First-principles data

compound, space group, system, functional, remark, result
Nb3MoN4, "P-6m2, No. 187", "neutral V_N defect (next to 3 Mo and 3 Nb), simulation box of 32 atoms", r²SCAN, -, density of states within about 0.4 eV of the Fermi energy 0.330 states/eV per atom
AgCu3Al12, "Fmmm, No. 69", "Pd_Cu defect (next to 4 Ag and 8 Al), 1/6 substitution", PBEsol, doubtful: it relaxed to a cell whose proportions differ from the given one's by over 8%, density of states within about 0.4 eV of the Fermi energy 0.303 states/eV per atom
Pd2NiAu, "P4/mmm, No. 123", "Hg_Au defect, 1/8 substitution", r²SCAN, -, density of states within about 0.4 eV of the Fermi energy 0.768 states/eV per atom; total spin moment m_s of the cell 11.91 μB; maximum local spin moment 1.048 μB
LaY2Ga6, "P-31m, No. 162", -, r2SCAN+SOC, -, density of states within about 0.4 eV of the Fermi energy 0.399 states/eV per atom
Sc6O5, "C2/m, No. 12", -, mTASK, -, density of states within about 0.4 eV of the Fermi energy 0.457 states/eV per atom
Nb14WPt, "Cmmm, No. 65", -, PBEsol, -, density of states within about 0.4 eV of the Fermi energy 1.010 states/eV per atom
LaFeIrSi2, "I-4m2, No. 119", "Ca_La defect, 1/5 substitution", r2SCAN+rVV10+SOC, -, density of states within about 0.4 eV of the Fermi energy 0.506 states/eV per atom
MoPt2Si3, "Pmc21, No. 26", -, WC, -, density of states within about 0.4 eV of the Fermi energy 0.215 states/eV per atom